First-principles data

isolated neutral B–Mn diatomic system, most stable electronic state found, E = 0 for the dissociated atoms by scalar-relativistic MP2 (remark: not checked against measurements) -> E_int at R = 0.8 Å 51.36 eV, E_int at R = 1 Å 15.94 eV, E_int at R = 1.1 Å 8.769 eV, E_int at R = 1.2 Å 4.559 eV, E_int at R = 1.3 Å 1.660 eV, E_int at R = 1.6 Å 0.850 eV
isolated neutral Zn–Rh diatomic system, most stable electronic state found, E = 0 for the dissociated atoms by scalar-relativistic LDA (remark: not checked against measurements) -> E_int at R = 0.3 Å 8489.8 eV, E_int at R = 0.35 Å 5696.4 eV, E_int at R = 0.4 Å 3943.4 eV, E_int at R = 0.45 Å 2834.2 eV, E_int at R = 0.5 Å 2065.5 eV, E_int at R = 0.6 Å 1074.3 eV
isolated neutral Cl–Ca diatomic system, most stable electronic state found, E = 0 for the dissociated atoms by scalar-relativistic CCSD(T) (remark: not checked against measurements) -> E_int at R = 0.45 Å 1050.6 eV, E_int at R = 0.6 Å 485.7 eV, E_int at R = 0.7 Å 318.2 eV, E_int at R = 0.8 Å 207.1 eV, E_int at R = 0.9 Å 132.5 eV, E_int at R = 1 Å 85.87 eV
an isolated pair of neutral V and Pt atoms, lowest electronic state found, relative to the separate atoms by scalar-relativistic r2SCAN (remark: not checked against measurements) -> E_int at R = 0.3 Å 9979.2 eV, E_int at R = 0.35 Å 6659.3 eV, E_int at R = 0.4 Å 4542.9 eV, E_int at R = 0.45 Å 3184.6 eV, E_int at R = 0.5 Å 2297.1 eV, E_int at R = 0.6 Å 1263.5 eV
isolated neutral Sn–Bi diatomic system, most stable electronic state found, E = 0 for the dissociated atoms by scalar-relativistic LDA (remark: not checked against measurements) -> E_int at R = 0.4 Å 8946.0 eV, E_int at R = 0.45 Å 6285.4 eV, E_int at R = 0.5 Å 4573.5 eV, E_int at R = 0.6 Å 2580.4 eV, E_int at R = 0.7 Å 1501.4 eV, E_int at R = 0.8 Å 908.0 eV
isolated neutral Nb–I diatomic system, most stable electronic state found, E = 0 for the dissociated atoms by scalar-relativistic PBE0 (remark: not checked against measurements) -> E_int at R = 0.35 Å 8435.7 eV, E_int at R = 0.4 Å 5791.5 eV, E_int at R = 0.45 Å 4160.7 eV, E_int at R = 0.5 Å 3096.7 eV, E_int at R = 0.6 Å 1786.9 eV, E_int at R = 0.7 Å 1039.6 eV
isolated neutral Ga–Hf diatomic system, most stable electronic state found, E = 0 for the dissociated atoms by scalar-relativistic Hartree-Fock (remark: not checked against measurements) -> E_int at R = 0.8 Å 444.3 eV, E_int at R = 0.9 Å 269.2 eV
isolated neutral Nb–Mo diatomic system, most stable electronic state found, E = 0 for the dissociated atoms by scalar-relativistic ωB97M-V (remark: not checked against measurements) -> E_int at R = 1.3 Å 34.19 eV, E_int at R = 1.4 Å 17.67 eV, E_int at R = 1.5 Å 7.781 eV, E_int at R = 1.6 Å 2.143 eV, E_int at R = 1.8 Å -1.918 eV, E_int at R = 2 Å -2.658 eV
isolated neutral Ag–Hg diatomic system, most stable electronic state found, E = 0 for the dissociated atoms by scalar-relativistic PBE0 (remark: not checked against measurements) -> E_int at R = 2.6 Å -0.191 eV
isolated neutral Ru–Sn diatomic system, most stable electronic state found, E = 0 for the dissociated atoms by scalar-relativistic MP2 (remark: not checked against measurements; less sure, as one determinant describes the pair poorly) -> E_int at R = 2.2 Å -1.286 eV
isolated neutral N–Te diatomic system, most stable electronic state found, E = 0 for the dissociated atoms by scalar-relativistic Hartree-Fock (remark: not checked against measurements) -> E_int at R = 0.15 Å 11847.8 eV, E_int at R = 0.2 Å 6861.4 eV, E_int at R = 0.25 Å 4249.2 eV, E_int at R = 0.3 Å 2796.3 eV, E_int at R = 0.35 Å 1947.1 eV, E_int at R = 0.4 Å 1410.3 eV
isolated neutral Fe–Pt diatomic system, most stable electronic state found, E = 0 for the dissociated atoms by scalar-relativistic MP2 (remark: not checked against measurements) -> E_int at R = 0.3 Å 11055.8 eV, E_int at R = 0.35 Å 7306.2 eV, E_int at R = 0.9 Å 242.9 eV
an isolated pair of neutral H and Cs atoms, lowest electronic state found, relative to the separate atoms by scalar-relativistic r2SCAN (remark: not checked against measurements) -> E_int at R = 0.6 Å 91.31 eV, E_int at R = 0.7 Å 58.29 eV, E_int at R = 0.8 Å 37.82 eV, E_int at R = 0.9 Å 24.89 eV, E_int at R = 1 Å 16.68 eV, E_int at R = 1.1 Å 11.44 eV
an isolated pair of neutral He and Sn atoms, lowest electronic state found, relative to the separate atoms by scalar-relativistic r2SCAN (remark: not checked against measurements) -> E_int at R = 0.8 Å 55.72 eV, E_int at R = 0.9 Å 35.60 eV, E_int at R = 1 Å 22.79 eV, E_int at R = 1.1 Å 14.66 eV, E_int at R = 1.2 Å 9.509 eV, E_int at R = 1.3 Å 6.225 eV
isolated neutral Cl–Ar diatomic system, most stable electronic state found, E = 0 for the dissociated atoms by scalar-relativistic PBE0 (remark: not checked against measurements) -> E_int at R = 1 Å 85.93 eV, E_int at R = 1.1 Å 55.44 eV, E_int at R = 1.2 Å 36.58 eV, E_int at R = 1.3 Å 24.97 eV, E_int at R = 1.4 Å 17.84 eV, E_int at R = 1.5 Å 12.79 eV
an isolated pair of neutral Cu and Sr atoms, lowest electronic state found, relative to the separate atoms by scalar-relativistic CCSD(T) (remark: not checked against measurements) -> E_int at R = 2 Å 1.103 eV, E_int at R = 2.2 Å -0.145 eV, E_int at R = 2.4 Å -0.811 eV
isolated neutral F–Cs diatomic system, most stable electronic state found, E = 0 for the dissociated atoms by scalar-relativistic ωB97M-V (remark: not checked against measurements) -> E_int at R = 1.1 Å 45.98 eV, E_int at R = 1.2 Å 27.10 eV, E_int at R = 1.3 Å 15.60 eV, E_int at R = 1.4 Å 8.422 eV, E_int at R = 1.5 Å 3.781 eV, E_int at R = 1.6 Å 0.662 eV
an isolated pair of neutral Na and Ag atoms, lowest electronic state found, relative to the separate atoms by scalar-relativistic MP2 (remark: not checked against measurements) -> E_int at R = 1.1 Å 57.97 eV, E_int at R = 1.2 Å 36.96 eV, E_int at R = 1.3 Å 23.13 eV, E_int at R = 1.4 Å 14.59 eV, E_int at R = 1.5 Å 9.127 eV, E_int at R = 1.6 Å 5.571 eV
isolated neutral Xe–Tl diatomic system, most stable electronic state found, E = 0 for the dissociated atoms by scalar-relativistic MP2 (remark: not checked against measurements; lacks spin-orbit coupling, which matters here) -> E_int at R = 1.2 Å 164.8 eV, E_int at R = 1.3 Å 110.8 eV, E_int at R = 1.4 Å 75.82 eV, E_int at R = 1.5 Å 52.68 eV, E_int at R = 1.6 Å 37.05 eV, E_int at R = 1.8 Å 18.81 eV
an isolated pair of neutral N and Ge atoms, lowest electronic state found, relative to the separate atoms by scalar-relativistic PBE0 (remark: not checked against measurements) -> E_int at R = 0.125 Å 10631.9 eV, E_int at R = 0.15 Å 7653.5 eV, E_int at R = 0.2 Å 4348.1 eV, E_int at R = 0.25 Å 2732.1 eV, E_int at R = 0.3 Å 1852.3 eV, E_int at R = 0.35 Å 1283.1 eV
an isolated pair of neutral Re and Au atoms, lowest electronic state found, relative to the separate atoms by scalar-relativistic CCSD(T) (remark: not checked against measurements; lacks spin-orbit coupling, which matters here) -> E_int at R = 2 Å 2.113 eV, E_int at R = 2.2 Å -0.595 eV, E_int at R = 2.4 Å -1.576 eV
isolated neutral Sc–Sc atom pair, most stable electronic state found, E = 0 for the dissociated atoms by scalar-relativistic r2SCAN (remark: not checked against measurements) -> E_int at R = 0.5 Å 904.5 eV, E_int at R = 0.6 Å 534.6 eV, E_int at R = 0.7 Å 317.2 eV, E_int at R = 0.8 Å 187.5 eV, E_int at R = 0.9 Å 117.9 eV, E_int at R = 1 Å 77.80 eV
isolated neutral V–Fe diatomic system, most stable electronic state found, E = 0 for the dissociated atoms by scalar-relativistic LDA (remark: not checked against measurements) -> E_int at R = 0.2 Å 11029.6 eV, E_int at R = 0.25 Å 6718.8 eV, E_int at R = 0.3 Å 4292.9 eV, E_int at R = 0.35 Å 2883.8 eV, E_int at R = 0.4 Å 2031.2 eV, E_int at R = 0.45 Å 1478.9 eV
isolated neutral In–Te diatomic system, most stable electronic state found, E = 0 for the dissociated atoms by scalar-relativistic CCSD(T) (remark: not checked against measurements; less sure, as one determinant describes the pair poorly) -> E_int at R = 0.8 Å 731.6 eV
an isolated pair of neutral Ne and Sr atoms, lowest electronic state found, relative to the separate atoms by scalar-relativistic MP2 (remark: not checked against measurements) -> E_int at R = 3 Å 0.164 eV, E_int at R = 3.25 Å 0.105 eV, E_int at R = 3.5 Å 0.063 eV
isolated neutral Cr–Cs diatomic system, most stable electronic state found, E = 0 for the dissociated atoms by scalar-relativistic MP2 (remark: not checked against measurements; less sure, as one determinant describes the pair poorly) -> E_int at R = 0.9 Å 265.9 eV, E_int at R = 1.5 Å 23.76 eV, E_int at R = 2.2 Å 2.000 eV, E_int at R = 2.4 Å 0.999 eV, E_int at R = 2.6 Å 0.428 eV, E_int at R = 2.8 Å 0.066 eV
an isolated pair of neutral Ar and Ge atoms, lowest electronic state found, relative to the separate atoms by scalar-relativistic LDA (remark: not checked against measurements) -> E_int at R = 1.8 Å 3.401 eV, E_int at R = 2 Å 1.278 eV, E_int at R = 2.2 Å 0.330 eV, E_int at R = 2.4 Å -0.065 eV, E_int at R = 2.6 Å -0.201 eV, E_int at R = 2.8 Å -0.220 eV
isolated neutral Sc–La diatomic system, most stable electronic state found, E = 0 for the dissociated atoms by scalar-relativistic CCSD(T) (remark: not checked against measurements; less sure, as one determinant describes the pair poorly) -> E_int at R = 1.3 Å 52.80 eV, E_int at R = 1.5 Å 24.21 eV
isolated neutral Cr–Pd diatomic system, most stable electronic state found, E = 0 for the dissociated atoms by scalar-relativistic PBE0 (remark: not checked against measurements) -> E_int at R = 0.6 Å 999.7 eV, E_int at R = 0.7 Å 548.1 eV, E_int at R = 0.8 Å 313.8 eV, E_int at R = 0.9 Å 187.2 eV, E_int at R = 1 Å 114.8 eV, E_int at R = 1.1 Å 71.16 eV
isolated neutral Ar–Mn diatomic system, most stable electronic state found, E = 0 for the dissociated atoms by scalar-relativistic CCSD(T) (remark: not checked against measurements; less sure, as one determinant describes the pair poorly) -> E_int at R = 0.2 Å 8617.7 eV
isolated neutral Mg–Hf diatomic system, most stable electronic state found, E = 0 for the dissociated atoms by scalar-relativistic r2SCAN (remark: not checked against measurements; lacks spin-orbit coupling, which matters here) -> E_int at R = 1.5 Å 15.76 eV, E_int at R = 1.6 Å 11.25 eV, E_int at R = 1.8 Å 6.038 eV, E_int at R = 2 Å 3.084 eV, E_int at R = 2.2 Å 1.384 eV, E_int at R = 2.4 Å 0.424 eV
isolated neutral Pd–Ag diatomic system, most stable electronic state found, E = 0 for the dissociated atoms by scalar-relativistic Hartree-Fock (remark: not checked against measurements) -> E_int at R = 2.4 Å -0.067 eV